Simulation summary

According to r²SCAN+rVV10 on rescaled rev-vdW-DF2 geometries, B in place of one Mo atom 4.6 Å below the Si-terminated hexagonal MoSi2(10-11) surface (B relaxes off the site) (remark: the same calculation in rev-vdW-DF2 missed its lab check on pure metals; metastable, as the impurity lies lower away from the site) has a substitutional incorporation energy (B source: gaseous BH$_3$ minus 3/2 H$_2$, Mo sink: crystalline Mo) of 3.94 eV.
At the rev-vdW-DF2 level, W in place of one Mo atom 0.7 Å below the stepped Mo(321) surface (remark: this method missed its lab check on pure metals) shows an E$_f$(W_Mo) with respect to solid W and Mo of 0.16 eV and a ΔE$_{seg}$ (this site minus the equivalent site at 4.0 Å depth) of 0.15 eV.
At the BEEF-vdW on rescaled rev-vdW-DF2 geometries level, ruthenium incorporated at one Si lattice site 4.5 Å beneath the IrSi(011) surface (Si-terminated) (b < a < c setting) (remark: the same calculation in rev-vdW-DF2 missed its lab check on pure metals; a whole plane shifted sideways, so it may depend on the slab's size) shows an E$_f$(Ru_Si) with respect to solid Ru and Si of 3.16 eV.
At the RPBE on rescaled rev-vdW-DF2 geometries level, silicon incorporated at one Al lattice site 2.8 Å beneath the RuAl(100) surface (Al-terminated) (remark: the same calculation in rev-vdW-DF2 missed its lab check on pure metals) shows an E$_f$(Si_Al) with respect to solid Si and Al of -0.15 eV and a ΔE$_{seg}$ (this site minus the equivalent site at 5.8 Å depth) of 0.21 eV.